DFT (PBE) run on Ge2Sc2S2Te3 (space group Cm, monoclinic), at 1.5 GPa (remark: doubtful) finished: hole mass (harmonic mean over directions) = 0.376 m_e